First-principles data

With WC, we obtain for Cd_Hg[0] in ordered Cd₀.₅Hg₀.₅Se (R3m, #160) (supercell size: 28 atoms) a calculated gap between the highest occupied and lowest unoccupied levels of 0.000 eV.
Calculations on Hg3S2Se (Cm) with DFT (PBE) yield an enthalpy of formation of -0.33 eV atom⁻¹.
With vdW-DF-cx, we obtain for Ag_Zn (12-fold site) in Zn₅Ta₄ (I4/mmm, #139) (10% Ag-doped) an electronic DOS in a window of about ±0.4 eV centered on the Fermi energy of 0.514 states/eV per atom.
With optB88-vdW, we obtain for a sheet of Ta3S5Te (Cm) (1 layer) (remark: doubtful) a work function φ of 5.48 eV.
With DFT (PBEsol), we obtain for TiTa₂C₃(101̄0) (P3̄m1, #164) (slab thickness = 8.1 Å) an electronic DOS in a window of about ±0.2 eV centered on the Fermi energy of 0.383 states/eV per atom.
With r²SCAN+rVV10, we obtain for BiIn₈Ag₆Sb (Cm, #8) an electronic DOS in a window of about ±0.4 eV centered on the Fermi energy of 0.340 states/eV per atom and an enthalpy of mixing ΔH_mix from the Pm end members Ag₃In₄Sb and Ag₃In₄Bi of -1.933 meV per atom.
Calculations on AlIn₄P₃As₂(112̄0) (R3m, #160) (slab thickness = 8.2 Å) with DFT-LDA yield a surface energy per unit area of 0.71 J m⁻².
Calculations on Ga_Zn in perovskite ZnKF₃ (Pm3̄m, #221) (12.5% Ga-doped) with DFT (r2SCAN) (remark: doubtful) yield a net spin magnetisation per cell of 0.481 μ_B and a maximum local spin moment of 0.191 μ_B.
Calculations on spinel Cr₂ZnSe₄ with PET-OMat-S (machine-learned potential) yield an enthalpy of formation of -0.60 eV atom⁻¹.
Calculations on an atomically thin sheet of ZrTe₅ (Cmcm, #63) (2-layer-thick film) with DFT-LDA (remark: doubtful: the k-points may have missed a band edge, or a crossing of bands) yield a conduction band minimum below the vacuum level of 4.62 eV.
Calculations on Sn substituting for Sb in Al3As2Sb (I-4m2) (1 in 5) with PET-OMat-S (machine-learned potential) yield a substitution energy of 1.12 eV.
With DFT (PBE), we obtain for Al_Zr[0] (14-fold site) in B82-AlZr₂ (P6₃/mmc, #194) (supercell size: 36 atoms) an electronic DOS in a window of about ±0.4 eV centered on the Fermi energy of 0.810 states/eV per atom.